DFT results

With r2SCAN molecular dynamics, we obtain for the recoil ejection of N from the surface of initially clean Mo(100) with 15.2 N atoms added per nm² (kick along the outward normal to the N atom, which has 3 N-Mo bonds to the surface and is outermost, 0.79 nm² cell at 0 K) (remark: this method missed its lab check on differences between elements' cohesive energies; from the kinematics of one elastic head-on hit from behind, so not a sputtering threshold) a minimum He ion energy to give the threshold recoil of 11.7 eV, a minimum Ne ion energy to give the threshold recoil of 8.35 eV, a minimum Ar ion energy to give the threshold recoil of 10.5 eV, a minimum Kr ion energy to give the threshold recoil of 16.5 eV, a minimum Xe ion energy to give the threshold recoil of 23.2 eV and a minimum electron energy to give the threshold recoil of 49.2 keV. With r2SCAN+rVV10//rev-vdW-DF2, we obtain for the reaction WO2Cl2* → WOCl2* + O* on Si-terminated tetragonal WSi2(112) precovered with 4.0 N(CH3)2 per nm² (1.24 nm² cell) (remark: the same calculation in rev-vdW-DF2 missed its lab check on clean surfaces' barriers; the surface itself rearranges; the layer rearranges into a higher form than its reference, and a lower one may exist) an activation barrier from the adsorbed reactant of 1.05 eV and an energy of the transition state less that on the clean surface, both relative to the gas of 1.24 eV. Calculations on an O atom (bonded to 3 In and 1 Ga; to 4 In without the defect; 3.63 Å from the defect) at interstitial H (charge -1; as a hydroxyl; nearest metals Ga at 2.4 Å, In at 2.4 Å, In at 2.5 Å, In at 2.7 Å and In at 3.5 Å) in amorphous oxide of In and Ga in the atomic ratio 3:1 with LAK on r2SCAN geometries (remark: such values missed their lab check; a learned potential made the glass; metals trap two of the electrons, and in HSE06 such forms are almost never as stable as charge +1; includes a lasting rearrangement of the glass) yield a quadrupole coupling C_Q of ¹⁷O of 1.20 MHz. With r2SCAN+rVV10, we obtain for a loss peak (mostly the O-H stretch of hydrogen-bonded OH bonded to two Hf) in the infrared difference spectrum (after less before, reacting groups only, field normal to the surface, 20 cm-1 line width) of the step O-H* + TaCl5 → O-TaCl4* + HCl on HfO2(-111) (monoclinic, hydroxylated, terminal OH 2.3/nm², bridging OH 2.3/nm²) (1.3 nm² cell) (remark: such values missed their lab check in r2SCAN+rVV10; the product may have lower forms) a harmonic wavenumber of 3109 cm-1. With r2SCAN+rVV10 on r2SCAN geometries, we obtain for borosilicate glass with 4 B per 15 Si and one extra Ag atom (mean over cells' lowest sites) (remark: not checked against measurements; the glass is a bond-switching model) a transition level above valence band (+1/0) of 3.96 eV and a transition level above valence band (0/-1) of 4.91 eV. Calculations on the ligand transfer F* + AlCl(CH3)2 → Cl* + AlF(CH3)2, which hands Cl to a top Ni atom (originally bonded to 5 F) on NiF2(110) (1.20 nm² cell) with rev-vdW-DF2//r2SCAN+rVV10 (remark: not checked against measurements) yield an energy of the most strongly bound state found (relative to the separated reactants) of -2.61 eV. Calculations on the band of the antisymmetric Mo-Cl stretch of Cl bonded to Mo (the higher in wavenumber of 2 such; one mode per cell) at the reacting site before the step O-MoCl4* + AlEt3 → O-MoEtCl3* + AlEt2Cl (earlier: MoCl5 binds at O-H and loses Cl as HCl) on α-cristobalite SiO2(101) with 4.9 single silanols per nm² (1.6 nm² cell) with GGA-PBEsol (remark: not checked against measurements) yield an infrared intensity (per cell, field normal to the surface) of 0.2 km/mol. With r²SCAN, we obtain for an O atom (neighbours Ga at 1.82 Å (which has 4 O), In at 2.13 Å (3 O), In at 2.20 Å (6 O); 2.95 Å from the defect) at an O vacancy with one H 2.7 Å away (charge -1; as H on metal; the missing O was bonded to 2 In and 1 Zn; the metals nearest to the vacant site are Zn at 1.7 Å, In at 1.7 Å, In at 2.3 Å, Zn at 3.2 Å and In at 3.3 Å) in low-density amorphous InGaZnO4 (5.53 g/cm³) (remark: such values missed their lab check; a learned potential made the glass; metals trap two of the electrons, and in HSE06 such forms are almost never as stable as charge +1) a quadrupole coupling C_Q of ¹⁷O of 5.60 MHz and a field-gradient asymmetry η of 0.33. Calculations on a freestanding 1.18-nm-diameter nanowire oriented along the [2-1-10] direction of hexagonal NbSi2 (P6222) (36 atoms per repeat, as Nb12Si24) with r²SCAN yield a share of the bulk's bonds lost in the ideal cut (bonds of up to 3.14 Å) of 21 % and a share of undercoordinated atoms in the ideal cut of 69 %. Calculations on Ag on Zn's site in wurtzite ZnO (P63mc) (charge -1, no free-carrier scattering, 1e20 defects/cm³) with r2SCAN + T-matrix and Boltzmann transport (remark: this method missed its lab check on dopants that give free carriers; rough, as an atom is too loosely held to be harmonic) yield a mean phonon-defect scattering rate from the mass change alone (1.5 THz) of 0.55 ns⁻¹, a mean phonon-defect scattering rate from the mass change alone (2 THz) of 2.7 ns⁻¹, a mean phonon-defect scattering rate from the mass change alone (3 THz) of 18 ns⁻¹ and a mean phonon-defect scattering rate from the mass change alone (4 THz) of 13 ns⁻¹. Calculations on the etch step (*Si)2(*SiF)SiF + F(g) → (*Si)(*SiF)SiF2 + *Si• (F• breaking the Si-Si back bond; biaxially strained by -2%) on Si(100)-(2×1), with one F on each dimer atom (1.14 nm² cell) with HSE06-D3(BJ)//r2SCAN+rVV10 (remark: not checked against measurements; its electronic state is in doubt) yield a reaction energy (from the separated reactants to the product) of -3.36 eV and a reaction energy (from the separated reactants to the product, at the best site found) of -3.47 eV. With PBEsol on r2SCAN geometries, we obtain for an extra Ni atom in amorphous Al2SiO5 (charge +1, Fermi level at mid-gap, mean over cells' lowest sites) (remark: not checked against measurements; a learned potential made the glass) a solution energy (against bulk Ni) of 2.00 eV and a solution energy (against a free Ni atom) of -3.46 eV. With r²SCAN, we obtain for cleavage on the (110) plane of ZnTe (F-43m) (cut between atomic planes 2.16 Å apart, with Zn and Te outermost on both sides) (remark: on a k-mesh that may miss the band edges) a calculated band gap (at a rigid opening of 1.4 Å) of 1.42 eV, a calculated band gap (at a rigid opening of 1.9 Å) of 1.37 eV, a calculated band gap (at a rigid opening of 2.6 Å) of 1.35 eV and a calculated band gap (at a rigid opening of 3.6 Å) of 1.37 eV. Calculations on solid Cu2(C10H21N2)2 (C10H21N2 has SMILES CCC(C)N=C(C)[N-]C(C)CC) (molecular crystal, space group C2/c, 2 formula units per primitive cell, an ordered model of a disordered crystal) with r2SCAN+rVV10//rev-vdW-DF2 (remark: the same calculation in rev-vdW-DF2 missed its lab check on differences between like compounds; melting and decomposition are ignored; the crystal's structure is less sure, from a coarse mesh; a very soft mode may overstate the entropy and pressure) yield a log10 of the vapor pressure in Pa (125 °C) of -0.7. Calculations on NaCl-type MgO supercell (16 f.u.) with 1 B and 1 Li substituting for Mg (lowest arrangement found, stress-free, space group Cm, pseudocubic axes a ≤ b ≤ c) with LDA (remark: the same calculation in PBEsol on the r2SCAN+rVV10 structure missed its lab check) yield an optical permittivity along a of 3.11, an optical permittivity along b of 3.11 and an optical permittivity along c of 3.12. With rev-vdW-DF2//r2SCAN+rVV10, we obtain for the reaction Hf* + 4 F* + 4 Si(CH3)3(OCH3)(g) → Hf vacancy + Hf(OCH3)4(g) + 4 SiF(CH3)3(g) at a top Hf atom (originally bonded to 6 F) on HfF4 in amorphous form (1.39 nm² cell) (remark: r2SCAN+rVV10 missed its lab check on which materials etch; one site of one small amorphous model) an overall reaction energy per atom removed of 1.99 eV. With harmonic transition-state theory on rev-vdW-DF2, we obtain for the surface reaction H2O(ads) + Cl(ads) → HCl(ads) + OH(ads) on Ir(111) bearing 7.8 preadsorbed Cl per nm² (1.03 nm² cell) (remark: this method missed its lab check on clean surfaces' barriers; the layer rearranges into a higher form than its reference, and a lower one may exist; the barrier may be too high, as the path starts above the reactants' lowest state; the search may have missed a lower arrangement of the layer) a log10 of the forward rate constant in s⁻¹ (200 °C, per site at unit coverages) of 1.7, a log10 of the forward rate constant in s⁻¹ (300 °C, per site at unit coverages) of 3.8, a log10 of the forward rate constant in s⁻¹ (400 °C, per site at unit coverages) of 5.3 and a log10 of the backward rate constant in s⁻¹ (300 °C, per site at unit coverages) of 11.2. With rev-vdW-DF2, we obtain for the reaction Cu(hfac)(vtms)* + H* → Cu(vtms)* + Hhfac* on Al-terminated θ-CuAl2(001) precovered with 13.7 H per nm² (1.83 nm² cell, Hhfac: hexafluoroacetylacetone (enol), hfac: hexafluoroacetylacetonate, vtms: vinyltrimethylsilane, SiC5H12) (remark: this method missed its lab check on clean surfaces' barriers; the surface itself rearranges; the layer rearranges into a higher form than its reference, and a lower one may exist; may include a further rebuilding of the surface; it binds differently on the clean surface; the clean surface's cell may differ in width; the clean surface's value is doubtful) an energy of the transition state less that on the clean surface, both relative to the gas of 1.80 eV. Calculations on monoclinic (P21/c) HfO2 with Ba on 6.25% of the cation sites and compensating vacancies on 3.12% of the O sites (clamped to the polar phase's (001) plane at 0% biaxial strain, in its own lowest orientation, one quasi-random Hf30Ba2O62 cell) with r2SCAN+rVV10 (remark: not checked against measurements) yield an energy relative to the polar Pca21 film of 29.8 meV per formula unit. With ωB97M-V with measured sublimation enthalpies and rev-vdW-DF2's formation energy of the solid, we obtain for the reaction Ti(N(CH3)2)2Cl2(g) + 4 Si2H6(g) → TiSi2(s) + 2 CH3NCH2(g) + 2 SiH3Cl(g) + 2 H2(g) + 4 SiH4(g) (remark: this method missed its lab check) a reaction enthalpy at 298 K of 0.73 eV. With PBEsol on HSE06 geometries, we obtain for C on O's site next to Ga on Al's site in alpha-Al2O3 (R-3c) (charge 0, spin 1, about C1 symmetry, nucleus: Al with 5 O at 1.83 to 2.06 Å and 1 C at 2.08 Å, 2.08 Å from the atom with the most spin) a quadrupole coupling eQVzz/h of ²⁷Al of -4.58 MHz and a net spin on the atom (in its Voronoi cell) of 0.058 electrons. With r2SCAN+rVV10, we obtain for the reaction SbH* → Sb* + H* (decomposition of an adsorbed fragment; the group's H moves to a surface Ge atom that is bonded to its site) bridging neighbouring atoms of two dimers in one row (Ge and Ge) on otherwise clean Si(001)-2×1 with a top layer of Ge (2.36 nm² cell) (remark: a state with two lone dangling bonds may have a lower, spin-polarized form) a zero-point correction to the reaction energy of 0.03 eV. Calculations on the reaction SiN(CH3)2* + H* → HN(CH3)2* + Si* on Si-terminated ZrSi2(021) (axes c < a < b) with r2SCAN+rVV10//rev-vdW-DF2 (remark: the same calculation in rev-vdW-DF2 missed its lab check; the saddle is only one stage's, and another may be higher; DFT didn't follow the whole path) yield an activation barrier from the separately adsorbed reactants of 1.89 eV. Calculations on strained SiO2 cluster model Si(OH)2O(SiH2O)2 (ring), Si-O bond of Si(OH)2-O, aqueous cleavage by HF with H3PO4 (3 further explicit waters, etchant at 1 mol/L, its parts already together, associative path) with LC-ωPBE-D3(BJ)/SMD//B3LYP-D4 (remark: this method missed its lab check) yield a Gibbs energy barrier at 25 °C (largest rise from the reactants or any minimum reached first) of 52.1 kJ/mol and a log10 of the Eyring rate per bond in s⁻¹ (25 °C, 1 mol/L of preassociated etchant) of 3.7.